| compound | symmetry | case | theory | result |
|---|---|---|---|---|
| (10-10)-oriented Ca3ZnAl3Ge2 surface | P-62m | t_film = 6.0 Å | optB88-vdW | average DOS within approximately ±0.2 eV of the Fermi level 0.877 states/eV per atom |
| ZrSeTe | P21/m | sheet, 2-layer | r²SCAN+D3(BJ) | electron affinity (EA) 5.09 eV |
| pentamolybdenum trisilicide (Mo5Si3) | C2/c | gallium-on-silicon substitution (next to 8 Mo and 2 Si), site fraction 1/12 | OFR2 | average DOS within approximately ±0.4 eV of the Fermi level 0.639 states/eV per atom |
| TiNbWAl | F-43m | - | DFT-PBEsol | average volume per atom 16.1 Å³/atom |
| IrPd2Ge4 | P-1 | - | DFT-PBEsol | average volume per atom 16.2 Å³/atom |
| Co3Ni | I4/mmm | - | DFT-PBEsol | net spin moment 1.39 Bohr magnetons per atom |
| VMo2TaS8 | P3m1 | neutral sulfur-site vacancy (site 6 of 8), 36-atom supercell | PBEsol+DMFT | highest long-lived on-site d-electron moment in the paramagnetic (PM) phase 0.525 μB; largest instantaneous d-electron local moment 1.824 μB |
| FeIr2Ni | I-4m2 | - | DFT-PBEsol | average volume per atom 12.4 Å³/atom |
| KRhS2 | C2/m | - | DFT-PBEsol | G_Hill 37.59 GPa; VRH Young's modulus 96.09 GPa; C11 140.6 GPa; C12 53.42 GPa; C13 39.45 GPa; C33 111.0 GPa |
| BaSrMgS2Br2 | Cmcm | - | PET-MAD-S 1.6 (machine-learned potential) | average volume per atom 28.3 Å³/atom |
| Sr2Au2Bi | Cmmm | - | r²SCAN+SOC | average volume per atom 28.5 Å³/atom |
| Sr2Pd4GeAs3 | C222 | sodium-on-strontium substitution, site fraction 1/6 | r²SCAN+rVV10 | average DOS within approximately ±0.4 eV of the Fermi level 0.485 states/eV per atom |